Calculated properties

With vdW-DF2, we obtain for CH3 adsorbed on Ru(0001), with a full layer of H in fcc hollows (coverage 0.99 per nm², intact) (remark: not checked against measurements; at best metastable, as a reacted form is lower in r2SCAN+rVV10) an Ead (negative values indicate attraction to the surface) of -0.90 eV.
With r²SCAN, we obtain for a Gd_{C} center in 3C-silicon carbide (space group F-43m) a Bader charge of the Gd atom in charge state +4 of 1.52 e, a Bader charge of the Gd atom in charge state +3 of 1.43 e, a Bader charge of the Gd atom in charge state +2 of 1.34 e and a Bader charge of the Gd atom in charge state 0 of 1.17 e.
With r²SCAN + a Boltzmann size-effect model, we obtain for AgCa (space group Cmcm) ((111) single crystal, in-plane transport perpendicular to [1-10], fully diffuse surface scattering (p = 0)) (remark: not checked against measurements; its bulk resistivity comes from a calculation that missed its lab check) a line resistivity at 295 K (5 nm CD, aspect ratio 1) of 41.3 micro-ohm cm, a line resistivity at 295 K (10 nm CD, aspect ratio 1) of 25.9 micro-ohm cm and a line resistivity at 295 K (20 nm CD, aspect ratio 1) of 18.0 micro-ohm cm.
Calculations on aluminum-doped HfO2 in the polar Pca2_1 phase, Al on 6.25% of cation sites with compensating V_O on 1.56% of O sites (coherently strained (111) film, 0% biaxial, disorder represented by one Hf30Al2O63 quasirandom cell, single ferroelectric domain, 1-axis long, 3-axis parallel to the fluorite-referenced polarization) with r²SCAN (remark: not checked against measurements) yield a d33,eff of a clamped film along the film normal of -3.06 pm/V.